Computed values

According to r2SCAN+rVV10, chalcopyrite MgSiP2 [I-42d] has a dn_avg/dP of -0.21 10⁻³ per GPa, a largest stress-optical coefficient of 30.14 per TPa, a maximum M_2 (longitudinal acoustic mode) of 2.65 10⁻¹⁵ s³/kg and a Brillouin figure (n⁷p²/ρv)_max of 116 10⁻⁹ m² s/kg. According to DFT (r2SCAN), the TaW₃ (111) surface [Fm3̄m, #225] has an E_surf of 3.81 J/m2. According to DD-r2SCANH with spin-orbit coupling, spinel cadmium thioaluminate has a DD-r²SCANH direct–fundamental gap difference E_g,dir − E_g of 0.00 eV. According to DFT (r2SCAN), Mo3Al2Si4 [C2] has a bulk modulus B of 200 GPa. According to r2SCAN+rVV10, from the Fermi surface, SrIrAs [P2₁3, #198] has a direction-averaged plasma frequency of 2.59 eV. At the r2SCAN+rVV10 level, the Ba₆ZrO₈ (100) surface [Fm3̄m, #225] shows an E_surf of 0.58 J/m2. According to r2SCAN+rVV10, the Sr₃LaNb₃O₁₂ (112̄3) surface [R3, #146] has an E_surf of 1.24 J/m2. According to r2SCAN0, double perovskite strontium aluminum niobate has an electronic contribution to the dielectric constant of 3.84, a frequency of the lowest-lying optic mode at the zone centre of 68 cm-1 and a top of the phonon spectrum at Γ with the LO–TO correction applied of 885 cm-1. At the DFT (r2SCAN) level, FeRh₄Ga₃ [P4/mmm, #123] shows a mean atomic volume of 13.5 Å3/atom. According to DFT (r2SCAN), Nb₆FeAl [Pm3̄, #200] has a rigidity modulus of 81 GPa and a Young modulus of 209 GPa. At the DFT (r2SCAN) level, Ag₂HgSiTe₄ [I4̄2m, #121] shows a λ (r2SCAN, 0.05 holes/atom) of 0.335, an ω_log (r2SCAN, 0.05 holes/atom) of 6.0 meV, an anisotropic T_c at a doping of 0.05 holes per atom (r2SCAN) of 0.0 K and a superconducting critical temperature T_c at a hole concentration of 0.05 per atom in r2SCAN of 0.0 K. At the DFT (r2SCAN) level, the BeRh₂O₄ (101) surface [Pnma, #62] shows an ionization energy of 4.92 eV.